Simulation summary

crystal  symmetry  case  functional  remark  result
I⁻ formation from gas-phase SiF<sub>2</sub>I⁻ by neutral loss of SiF<sub>2</sub>  -  -  ωB97M-V//ωB97X-D3(BJ)  not checked against measurements  dissociation energy at 0 K 1.00 eV
hexagonal SrPt<sub>3</sub>Al<sub>2</sub>  P6/mmm  -  r2SCAN meta-GGA  not checked against measurements; the lattice has imaginary phonons at 295 K in one or more functionals  share of the projected density of states at the Fermi level (Al s orbitals) 8 %; share of the projected density of states at the Fermi level (Al p orbitals) 36 %; share of the projected density of states at the Fermi level (Al d orbitals) 1 %
oxygen vacancy in amorphous In–Zn–O (In:Zn = 1:1)  -  site mean, E<sub>F</sub> set to the CBM, μ = ½E(O<sub>2</sub>)  DD-PBE0  a learned potential made the glass; not checked against measurements  formation energy (charge +2) 3.15 eV
amorphous TiO<sub>2</sub> surface with an OH density of 4.1 nm⁻²  -  inhibitor layer of butylphosphonic acid (bound by BuPO3H2 + OH* → PC4H10O3* + H2O), 1.46 nm² supercell  ωB97M-V//r2SCAN+rVV10  r2SCAN+rVV10 missed its lab check on layers' densities and losses; one patch of a glass that a learned potential made  saturation coverage (until sites run out or further molecules gain over 1.1 eV less than the first) 3.4 molecules per nm²
cubic Co  Fm-3m  unsupported (110) film with a thickness of 0.49 nm, made, thickness of 4 atomic planes  RPBE on rescaled PBEsol geometries  this method missed its lab check on elements' work functions  work function 4.18 eV
the reaction BBB* → B2* + B* on Ir(211)  -  -  optB88-vdW//rev-vdW-DF2  the same calculation in rev-vdW-DF2 missed its lab check; the saddle has no imaginary mode on a rigid slab; the surface itself rearranges; the barrier may be too low, as DFT didn't follow the whole path  activation barrier from the adsorbed reactant 0.09 eV
α-cristobalite SiO<sub>2</sub>(101) (4.9 single silanols/nm²)  -  ordered monolayer of the silanetriol C4H12O3Si (O-H* + R-Si(OH)3 → O-Si(OH)2R* + H2O, R = butyl), molecules packed at 2.45 per nm², 1 to a cell  BEEF-vdW on rev-vdW-DF2 geometries  this kind of calculation missed its lab check; such changes were mostly too negative; the silanes aren't cross-linked  change in work function on coating (the step in the vacuum level, with no band bending) -0.04 eV
MgZn2-type CaCd<sub>2</sub>  -  r2SCAN-optimized geometry  r2SCAN + Boltzmann transport with a constant mean free path  this method missed its lab check  apparent carrier density from the size of the mean Hall coefficient at 295 K 0.749 ×10²² cm⁻³; Hall mobility at 295 K per nm of mean free path 4.51 cm²/(V s)
gas-phase fragmentation [Co(SiCl<sub>3</sub>)(CO)<sub>2</sub>]⁺ → [Co(CO)<sub>2</sub>]⁺ + SiCl<sub>3</sub>  -  -  ωB97M-V//ωB97X-D3(BJ)  not checked against measurements  dissociation energy at 0 K 1.79 eV
Ti single atom + V_Se(top) in free-standing InSe monolayer  -  -  r2SCAN+rVV10  not checked against measurements; from below, a trap on the path costs more to leave; leaving the opening costs more  barrier to pass through the sheet from where it lands (from above) 0.64 eV; barrier to pass through the sheet from where it lands (from below) 0.38 eV
zircon-type HfSiO<sub>4</sub>  -  V<sub>O</sub>–V<sub>O</sub> complex, ground-state structure at each charge state q  DD-r2SCAN  not checked against measurements  lowest principal value of the elastic dipole (positive if it expands the crystal) (charge +2, Fermi level at the valence band top) -5.1 eV; middle principal value of the elastic dipole (positive if it expands the crystal) (charge +2, Fermi level at the valence band top) -4.6 eV; highest principal value of the elastic dipole (positive if it expands the crystal) (charge +2, Fermi level at the valence band top) 8.1 eV
amorphous In-Ga-Zn oxide (In:Ga:Zn = 2:1:2)  -  In atom (bonded to 5 O at 2.07 to 2.27 Å), defect-free, quenched sample 1  LAK on r2SCAN geometries  such values missed their lab check, which had only other elements; a learned potential made the glass  quadrupole coupling C_Q of ¹¹⁵In 205 MHz
antiparallel SnS<sub>2</sub> homobilayer switching from AbC AcB to AbC BaC stacking by interlayer sliding  -  strain: +4% biaxial, stacking order: bottom → top, anions: uppercase  r2SCAN+rVV10  this method missed its lab check  width of a shear domain wall (Frenkel-Kontorova model) 3.12 nm
gaseous PCl2(NCO)⁻  -  doublet, anion of: dichloro(isocyanato)phosphine  ωB97X-D3(BJ)  -  shortest P-Cl distance (center to ligand) 2.290 Å; longest P-Cl distance (center to ligand) 2.455 Å; P-N distance 1.703 Å; Cl-P-Cl angle 180 degrees; smallest Cl-P-N angle 89 degrees; largest Cl-P-N angle 90 degrees
cubic Al<sub>2</sub>Sc  Fd-3m  aluminum-on-scandium-site plus scandium monovacancy pair  RPBE  the same calculation in r2SCAN missed its lab check on diffusion in compounds  migration barrier 1.03 eV; activation energy of diffusion, formation plus migration (stoichiometric crystal at 300 °C) 4.31 eV
cubic Au  Fm-3m  suspended 1.52 nm diameter [110]-oriented nanowire, 30 atoms per unit cell  PBEsol on rescaled r2SCAN geometries  -  density of states at the Fermi level 0.287 states/(eV atom)
MgO  -  point defect Ga<sub>Mg</sub>, charge state +1  HSE06 hybrid DFT  -  on-site force constant of Ga (in any direction) 16.7 eV/Å²
a-Si:H with C_H = 10 at.% (simulation cell: H<sub>12</sub>Si<sub>108</sub>)  -  reaction Si-Si + HF → Si-F + H-Si of one molecule with one Si-Si bond, minimum encountered when sampling such bonds  r2SCAN+rVV10  this method missed its lab check on reaction energies; a learned potential made the glass; some cells of the glass have a lower form  reaction energy (from the free gas and the empty glass, negative if favourable) -2.29 eV
lanthanum-doped Hf<sub>0.5</sub>Zr<sub>0.5</sub>O<sub>2</sub>, antipolar orthorhombic phase (Pbca), 6.25% of cation sites doped, 1.56% of oxygen sites vacant as compensation  -  coherent with the (111) plane of the polar phase at +3% biaxial strain, in its own most stable orientation, one SQS supercell (Hf<sub>15</sub>Zr<sub>15</sub>La<sub>2</sub>O<sub>63</sub>)  r2SCAN+rVV10  -  mean Bader charge of La 2.16 e; mean Bader charge of Hf 2.73 e; mean Bader charge of Zr 2.68 e; mean Bader charge of O -1.36 e
amorphous HfO<sub>2</sub> surface with an OH density of 6.7 nm⁻²  -  reaction [C4H9O3P]H* + Hf(OtBu)4 → [C4H9O3P]Hf(OtBu)3* + tBuOH (Hf(OtBu)4 = tetrakis(tert-butoxo)hafnium) at a full inhibitor layer of butylphosphonic acid (bound by BuPO3H2 + OH* → PC4H10O3* + H2O; 3.3 per nm²), less one molecule per cell,, 1.19 nm² slab cell, gas phase at 10 Pa  transition-state theory on optB88-vdW//r2SCAN+rVV10  not checked against measurements; crowded by its periodic images; one patch of a glass that a learned potential made; with estimated vibrations  Arrhenius activation energy of the reaction from the adsorbed state (250 °C) 0.81 eV; log10 of the rate constant of the reaction from the adsorbed state in s⁻¹ (250 °C) 2.9
Si(001)-(2×1), bare except at the reaction site  -  reaction F* + H* → HF(g) (recombinative desorption) at neighbouring atoms of two dimers in one row (Si-F and Si-H), 2.36 nm² surface cell  HSE06-D3(BJ)//r2SCAN+rVV10  not checked against measurements  reaction energy (to the separated products) 2.73 eV; reaction energy (to the adsorbed products, before desorption) 2.63 eV; desorption energy of the gaseous product 0.10 eV
H interstitial in amorphous In-Zn-O (In:Zn = 5:1)  -  sample #4, 174 atoms  HSE06 (relaxed in HSE06)  a learned potential made the glass; not checked against measurements; the RPA puts such levels lower in energy  transition level below conduction band (+1/-1, between each charge's most stable site, counting only the hydride at -1) -1.31 eV
the gas-phase ion-pair formation e⁻ + Ir(SiH3)(CO)2 → Ir(CO)2⁻ + SiH3⁺ + e⁻  -  -  CCSD(T)//ωB97X-D3(BJ)  not checked against measurements  thermochemical threshold energy at 0 K 8.85 eV
gaseous SnCl3(NMe2)⁺  -  doublet, cation of: trichloro(dimethylamido)tin  ωB97X-D3(BJ)  -  Hirshfeld charge on the Sn atom 0.66 e; Hirshfeld charge on each Cl atom -0.07 e; Hirshfeld charge on the dimethylamido ligand 0.52 e; Hirshfeld spin population on the Sn atom 0.03; Hirshfeld spin population on each Cl atom 0.01; Hirshfeld spin population on the dimethylamido ligand 0.97
gas-phase reaction BMe3(NHMe2) → BMe3 + HNMe2  -  -  a collision-limit estimate on CCSD(T)//PBE0-D3(BJ)  not checked against measurements  log10 of an upper bound on the high-pressure rate constant in s⁻¹ (200 °C) 10.6; log10 of an upper bound on the high-pressure rate constant in s⁻¹ (300 °C) 12.1; log10 of an upper bound on the high-pressure rate constant in s⁻¹ (400 °C) 13.1
missing O atom near the interface of amorphous HfO<sub>2</sub> with amorphous InGa<sub>3</sub>Zn<sub>2</sub>O<sub>8</sub>  -  1.0 Å into the amorphous HfO2 from interface 1, total charge 0, reaction: the O vacancy + H2 → 2 H on its cations  HISS  one path at one site in one model; the H2 is bound to the site; an end point may not be fully relaxed; the path dips below its end; not checked against measurements  energy of the final state relative to the neutral site alone and H2 in the gas -1.61 eV
gas-phase ion-pair formation e⁻ + Ph → C6H4⁺ (SMILES c1ccccc#1) + H⁻ + e⁻  -  parent molecule: phenyl radical  r2SCAN-D4//ωB97X-D3(BJ)  not checked against measurements  thermochemical threshold energy at 0 K 12.33 eV
the gas-phase reaction GaH2(OMe) → GaH(OMe) + H  -  -  a collision-limit estimate on ωB97M(2)//PBE0-D3(BJ)  not checked against measurements  log10 of an upper bound on the high-pressure rate constant in s⁻¹ (200 °C) -20.1; log10 of an upper bound on the high-pressure rate constant in s⁻¹ (300 °C) -13.7; log10 of an upper bound on the high-pressure rate constant in s⁻¹ (400 °C) -9.1
crystalline InGaZnO<sub>4</sub> (R3m) at a substitutional Sr doping level of 3.1×10²¹/cm³ (Zn-site fraction 25%)  -  ordered uncharged dopants in a crystal with separate gallium and zinc layers, r2SCAN-optimized lattice of the undoped material, spin-orbit effects ignored  r2SCAN meta-GGA  not checked against measurements  shift of the valence band edge on doping (aligned at the host's cores) -0.265 eV; spectral weight kept by the valence band edge 72 %; share of the valence band edge on Sr 2.0 %; shift of the conduction band edge on doping (aligned at the host's cores) 0.169 eV; spectral weight kept by the conduction band edge 90 %; share of the conduction band edge on Sr 1.2 %
CH<sub>3</sub>C(C)CCH(ads) → CH<sub>3</sub>CC(ads) + CHC(ads) on Ru(0001)  -  -  rev-vdW-DF2  -  C-C distance in the transition state (breaking bond) 1.92 Å; magnitude of the transition state's imaginary frequency (rigid slab) 362 cm-1; net Bader charge on the adsorbate in the transition state -1.19 e; zero-point correction to the forward barrier -0.09 eV
gas-phase dissociative ionization e⁻ + IrCp(CO)(NCMe) → Ir(CO)(NCMe)⁺ + Cp + 2 e⁻  -  NCMe: acetonitrile  ωB97M-V//ωB97X-D3(BJ)  not checked against measurements  thermochemical threshold energy at 0 K 10.15 eV
ZnO  -  N<sub>O</sub>–Zn<sub>i</sub> complex, charge +2, spin 1/2, about C1 symmetry, nucleus: Zn with 3 O at 1.95 to 1.97 Å and 1 N at 2.09 Å, 2.09 Å from the atom with the most spin  PBEsol on HSE06 geometries  the isotropic part lacks core polarization  isotropic ⁶⁷Zn hyperfine coupling a -7.56 MHz; axial ⁶⁷Zn hyperfine coupling b (A∥ = a + 2b) 5.71 MHz